Compound & Symmetry & System & Method & Result \\
\hline
CsCdBr3 & P63/mmc & In substituting for Cd, 1 in 6 & r²SCAN & lattice constant a 7.768 Å; lattice constant c 6.817 Å; mean distance from the doped site to its 6 nearest neighbours 2.897 Å; change in volume per atom 1.197 % \\
orthorhombic TiTaNi$_2$Al$_4$ & No. 25 & - & GGA-PBEsol & lattice constant a 2.881 Å; lattice constant b 4.363 Å; lattice constant c 9.067 Å; density 6.616 g/cm³; mean distance to the nearest neighbour 2.546 Å; mean distance from Ta to its 14 nearest neighbours 2.805 Å \\
tetragonal HfZrSi$_2$O$_8$ & No. 82 & N atom occupying an O lattice site (NO) (site 1 of 2), on 1 of 16 sublattice sites & GGA-PBE & lattice constant a 4.778 Å; lattice constant c 10.62 Å; mean distance from the doped site to its nearest neighbour 1.741 Å; change in volume per atom 0.828 % \\
CuAl3 & C2/m & Ga substituting for Al (next to 8 Al and 4 Cu), 2.08% Ga & GGA-PBEsol & lattice constant a 9.038 Å; lattice constant b 2.794 Å; lattice constant c 4.757 Å; mean distance from the doped site to its 12 nearest neighbours 2.786 Å; change in volume per atom -0.085 % \\